compound  space group  case  method  remark  result  observed
Ca5Zn4Ge  P4/mmm  (110) surface, 5.1 Å film  r2SCAN  -  average nearest-neighbour interatomic distance 2.838 Å; slab thickness between the outermost nuclei 4.031 Å; smallest interatomic separation 2.622 Å  -
Heusler MnCo2Si  Fm-3m  Ge substituting for Mn (GeMn), 1 in 8  HSE12s  -  N(E) within ~0.4 eV of E_F 0.479 states/eV per atom; DOS spin polarization near E_F -49.67 %; total spin moment m_s of the cell 45.81 Bohr magnetons; largest atomic spin magnetic moment 3.784 Bohr magnetons  -
CaFAt  -  Na substituting for Ca (NaCa) in a sheet, 1 in 8  r2SCAN  doubtful  workfunction 5.97 eV  -
L12 TiPt3  Pm-3m  -  optB88-vdW  -  N(E) within ~0.4 eV of E_F 0.806 states/eV per atom  -
CsIF6  R-3  (11-20) face, 16.2 Å film  AM05  -  E_vac − E_VBM 7.40 eV  -
TiPtAu7  Imm2  -  r2SCAN  -  average distance from Au to its 12 nearest neighbors 2.908 Å  -
RhAu8  I4/mmm  (001) face, 8.1 Å film  PBEsol  -  E_surf 1.38 J/m2  -
Ru4Ta3NbC6  P1  -  HSE06  -  volume per atom 11.6 Å³ per atom  -
Cd4SeTe3  Pm  -  HSE06  -  calculated largest energy gap near the Fermi level 1.227 eV; calculated E_gap (HOMO-LUMO) 1.227 eV  -
SrAg3Se3  R-3  neutral Sr self-interstitial (Sr(i)), 28-atom cell, from the pure elements  r2SCAN  -  ΔE_f -5.75 eV  -
ScBi3Sb2Te9  P3m1  neutral antisite Sb on the Bi sublattice (SbBi) (site 3 of 3), 45-atom cell  r2SCAN+D3(BJ)  -  average outward movement of the atoms coordinating the defect site -0.045 Å; maximum change in position of a host atom 0.071 Å  -
Cd4Se3Te  Cm  -  r2SCAN  -  electron band mass 0.09 m₀  -
CaYAgCu  F-43m  Zn substituting for Ag (ZnAg), 1 in 8  PBEsol  -  N(E) within ~0.4 eV of E_F 0.691 states/eV per atom  -
Nb2MoWO10  P-4m2  -  r2SCAN+rVV10  doubtful: it includes the strain energy of another functional's geometry  ΔE_f -2.41 eV/atom  -
Ca2Zn7In  P-4m2  Ni substituting for Zn (site 3 of 5), 7.14% Ni  LDA  -  N(E) within ~0.4 eV of E_F 0.477 states/eV per atom  -
BaVSn2F8  P-1  -  PBEsol  -  ΔE_f -2.66 eV/atom  -
SrAgAl2Si  Imm2  (010) face, 8.8 Å film  HSE06  -  workfunction 3.66 eV  -
CaMgAl  P-62m  (10-10) surface, 6.8 Å film  HSE06  doubtful: it includes the strain energy of another functional's geometry  E_surf 0.92 J/m2  -
CsLiCuAgBr4  C2  -  EV93  -  calculated electronic band gap 2.60 eV  -
HfTi5AlC3  R3m  neutral Ti self-interstitial (Ti(i)), 40-atom cell, from the pure elements  r2SCAN+SOC  -  ΔE_f 4.10 eV  -
SrIr2In2  I4/mmm  Al substituting for In, 1 in 10  PBEsol  -  N(E) within ~0.4 eV of E_F 0.528 states/eV per atom  -
CaScSe2  P4/mmm  -  r2SCAN  -  lattice constant a 4.014 Å; c 5.679 Å; volumetric mass density 4.409 g/cc; average nearest-neighbour interatomic distance 2.838 Å; smallest interatomic separation 2.838 Å  -
SnTe  Pnma  sheet, 2 layers  vdW-DF2  -  EA 3.90 eV  SnTe (cubic, Fm-3m): electron affinity = 4.5 eV (298 K)
CdHgSeTe  P-4m2  I substituting for Te (ITe) (next to 4 Hg), 1 in 8  PBEsol+D3(BJ)  -  energy of substitution -0.27 eV  -
hexagonal Rb2GeF6  P63mc  neutral F-site vacancy (VF) (5-fold site), 36-atom cell, from the pure elements  HSE06  doubtful: it includes the strain energy of another functional's geometry  ΔE_f 5.25 eV  -
TaRuPt2  P4/mmm  -  r2SCAN+rVV10+SOC  -  N(E) within ~0.4 eV of E_F 0.501 states/eV per atom  -
CaZn3Al  I4mm  In substituting for Zn (InZn) (4-fold site), 1 in 15  r2SCAN+rVV10  -  N(E) within ~0.4 eV of E_F 0.377 states/eV per atom  -
Mg2Al2Se3Te2  P-3m1  neutral Te vacancy, 63-atom cell  rVV10  -  calculated largest energy gap near the Fermi level 1.044 eV; calculated E_gap (HOMO-LUMO) 1.044 eV  -
Ir3Zn  I4/mmm  (100) face, 3.8 Å film  PBEsol  -  calculated electronic band gap 0.00 eV  -
W4Mo3  C2/m  (001) face, 5.2 Å film  r2SCAN  -  workfunction 3.99 eV  -
Na2AgTlF6  R3  neutral Tl-on-Na antisite (site 2 of 2), 30-atom cell  DD-RSH-CAM  -  calculated E_gap (HOMO-LUMO) 5.232 eV  -
GdNbO4  I41/amd  -  r2SCAN  -  total magnetic moment per atom 1.17 μB per atom  -